Computed values

When Rb2HgAcF8 in P-1, no. 2 is calculated with DFT-r2SCAN, the depth of the other spin channel's band edge below the valence band maximum is 0.21 eV and the opposite-spin conduction band edge above the CBM is 3.68 eV.